DFT (PBEsol) gives NbV₂(101̄0) (space group P6₃/mmc, hexagonal) (13.1 Å thick layer) a surface energy of 2.81 J/m2. r2SCAN meta-GGA gives AlBNP(112̄0) (space group P3m1, trigonal) (7.9 Å thick layer) a surface energy of 1.41 J/m2. mBEEF gives SrPd₂Al(010) (space group Pmmn, orthorhombic) (3.4 Å thick layer) (remark: doubtful: it includes the strain energy of another functional's geometry) a surface energy of 1.20 J/m2. r2SCAN meta-GGA predicts that V₃PdCu(110) (space group I4mm, tetragonal) (8.5 Å thick layer) has a surface energy of 2.28 J/m2. r2SCAN meta-GGA gives VW₂CN₂(112̄0) (space group P6̄m2, hexagonal) (5.7 Å thick layer) a surface energy of 3.32 J/m2. WC gives SrTe₂(100) (space group I4/mcm, tetragonal) (13.8 Å thick layer) (remark: doubtful: it includes the strain energy of another functional's geometry) a surface energy of 0.46 J/m2. MACE-MPA-0 (machine-learned potential) gives the (11-20) surface of MgCd3S3Se (space group P3m1) (4.1 Å film) a surface energy of 0.27 J/m2. HSE06 hybrid DFT gives the (11-20) surface of SnGeSiO6 (space group P312) (7.2 Å film) (remark: doubtful: the cells may differ in a second way, such as a distortion that only some of them made, so their differences needn't come from the stated change) a surface energy of 1.47 J/m2. DFT (PBEsol) gives ordered Ba₀.₂₅Sr₀.₇₅S(110) (space group P4/mmm, tetragonal) (12.2 Å thick layer) a surface energy of 0.39 J/m2. MACE-MPA-0 (machine-learned potential) gives CdHg₂Se₂Te(110) (space group Cmc2₁, orthorhombic) (6.6 Å thick layer) a surface energy of 0.13 J/m2. PET-OMat-S (machine-learned potential) gives CrIr₂Rh(100) (space group I4/mmm, tetragonal) (3.8 Å thick layer) a surface energy of 2.67 J/m2. PET-OMat-S (machine-learned potential) predicts that Cs₂NiBr₅(100) (space group I4mm, tetragonal) (7.5 Å thick layer) has a surface energy of 0.08 J/m2. HSE06 hybrid DFT predicts that pyrite-type LiO₂(001) (9.6 Å thick layer) (remark: doubtful: it includes the strain energy of another functional's geometry) has a surface energy of -1.35 J/m2. HSE06 hybrid DFT predicts that the (100) surface of CsRb4I5 (space group Immm) (7.8 Å film) has a surface energy of 0.16 J/m2. SevenNet-0 (machine-learned potential) predicts that the (101) surface of U2O2Te (space group I4/mmm) (11.1 Å film) has a surface energy of 0.86 J/m2. SevenNet-0 (machine-learned potential) predicts that TlTaF₆(112̄0) (space group R3̄m, rhombohedral) (7.8 Å thick layer) has a surface energy of 0.09 J/m2. r2SCAN meta-GGA gives Ti₂Nb₃Ru₅(100) (space group C2/m, monoclinic) (19.4 Å thick layer) a surface energy of 2.48 J/m2. HSE06 hybrid DFT gives TaRuCo₂(100) (space group I4/mmm, tetragonal) (7.4 Å thick layer) (remark: doubtful: it includes the strain energy of another functional's geometry) a surface energy of 3.25 J/m2. r2SCAN+SOC gives ordered CdS₀.₄Te₀.₆(100) (space group Imm2, orthorhombic) (6.6 Å thick layer) (remark: doubtful: it includes the strain energy of another functional's geometry) a surface energy of 0.33 J/m2. mBEEF gives B1 YS(001) (13.6 Å thick layer) (remark: doubtful: it includes the strain energy of another functional's geometry) a surface energy of 0.47 J/m2. HSE06 hybrid DFT predicts that the (110) surface of MoPt2Ge3 (space group Pmc21) (10.1 Å film) (remark: doubtful: it includes the strain energy of another functional's geometry) has a surface energy of 1.71 J/m2. r2SCAN meta-GGA predicts that ScMo₅(100) (space group C2/m, monoclinic) (9.6 Å thick layer) has a surface energy of 3.14 J/m2. DFT (PBEsol) gives ordered Ga₁.₅Al₀.₅NP(112̄0) (space group R3m, rhombohedral) (7.0 Å thick layer) a surface energy of 0.58 J/m2. r2SCAN meta-GGA gives the (11-20) surface of Mg2Zn3SSe4 (space group R3m) (6.0 Å film) a surface energy of 0.49 J/m2.